r2SCAN+rVV10//rev-vdW-DF2 run on MoO2(acac)2 adsorbed on Mo(110) precovered with 4.6 H per nm², 1.75 nm² cell, acac: acetylacetonate (remark: the same calculation in rev-vdW-DF2 missed its lab check on clean surfaces; an adsorbed state may be short-lived) finished: change in adsorption energy relative to the clean surface (positive = weaker binding) = 0.05 eV
optB88-vdW//rev-vdW-DF2 run on SiH3 coadsorbed with a pre-existing acetylacetonate adlayer (2.6 acac per nm²) on a Co/Si-terminated CoSi(100) slab, 1.56 nm² cell, acac: acetylacetonate (remark: the same calculation in rev-vdW-DF2 missed its lab check on clean surfaces; the clean surface's cell may differ in width) finished: change in adsorption energy relative to the clean surface (positive = weaker binding) = 0.78 eV
rev-vdW-DF2 run on SiH2I2 adsorbed on Si-terminated C54-TiSi2(111) precovered with 3.9 (Cp) per nm², supercell area of 1.82 nm² (remark: this method missed its lab check on clean surfaces; an adsorbed state may be short-lived; it may split as it lands; a pose with a barely broken bond is lower; the layer has a lower arrangement that the search missed; the clean surface's cell may differ in width; it binds differently on the clean surface) finished: change in adsorption energy relative to the clean surface (positive = weaker binding) = 0.04 eV
r2SCAN+rVV10//rev-vdW-DF2 run on CH3OH on Ru(0001) with 1.3 cod nm⁻² preadsorbed, 1.59 nm² cell, cod: 1,5-cyclooctadiene (remark: the same calculation in rev-vdW-DF2 missed its lab check on clean surfaces; the clean surface's cell may differ in width) finished: change in adsorption energy relative to the clean surface (positive = weaker binding) = 0.17 eV
r2SCAN+rVV10//rev-vdW-DF2 run on NH3 on acac-precovered Ir(211) (1.6 acac/nm²), 1.82 nm² cell, acac: acetylacetonate (remark: the same calculation in rev-vdW-DF2 missed its lab check on clean surfaces; the layer rearranges into a lower form than its reference; the search may have missed a lower arrangement of the layer; the clean surface's cell may differ in width) finished: change in adsorption energy relative to the clean surface (positive = weaker binding) = 0.01 eV
rev-vdW-DF2 run on HCHO adsorbed on a Rh(111) slab already carrying 2.5 Me-amd per nm², 1.57 nm² cell, Me-amd: N,N'-dimethylacetamidinate (remark: this method missed its lab check on clean surfaces; the clean surface's cell may differ in width) finished: change in adsorption energy relative to the clean surface (positive = weaker binding) = -0.08 eV
optB88-vdW//rev-vdW-DF2 run on Ni(iPr-dad)2 adsorbed on Ni/Si-terminated NiSi(111) precovered with 7.8 Ni per nm², 1.54 nm² cell, iPr-dad: 1,4-diisopropyl-1,4-diazabutadiene (remark: the same calculation in rev-vdW-DF2 missed its lab check on clean surfaces; it binds differently on the clean surface) finished: change in adsorption energy relative to the clean surface (positive = weaker binding) = -1.03 eV
RPBE//rev-vdW-DF2 run on SiH3N(CH3)2 adsorbed on Ni-terminated δ-Ni2Si(100) (axes b < a < c) precovered with 5.7 Cl per nm², 1.05 nm² cell (remark: the same calculation in rev-vdW-DF2 missed its lab check on clean surfaces; the layer rearranges into a higher form than its reference, and a lower one may exist; it may split as it lands; an adsorbed state may be short-lived) finished: change in adsorption energy relative to the clean surface (positive = weaker binding) = 0.60 eV
rev-vdW-DF2 run on SiH3SiH2(ads) on TaSi2(10-12) with Si termination and a precoverage of 11.8 Si/nm², supercell area of 1.53 nm² (remark: this method missed its lab check on clean surfaces; the clean surface was searched harder than the layer) finished: change in adsorption energy relative to the clean surface (positive = weaker binding) = 0.44 eV
rev-vdW-DF2 run on adsorbed Si3H8 on Si-terminated Mo3Si(110) carrying 8.9 pre-adsorbed Cl per nm², supercell area of 1.35 nm² (remark: this method missed its lab check on clean surfaces; it may split as it lands; it binds differently on the clean surface) finished: change in adsorption energy relative to the clean surface (positive = weaker binding) = 1.78 eV
r2SCAN+rVV10//rev-vdW-DF2 run on Al(CH3)2Cl on Al/Ni-terminated NiAl(110) with preadsorbed Cp (3.7 nm⁻²), supercell area of 1.64 nm² (remark: the same calculation in rev-vdW-DF2 missed its lab check on clean surfaces; the clean surface's cell may differ in width; it binds differently on the clean surface) finished: change in adsorption energy relative to the clean surface (positive = weaker binding) = 0.48 eV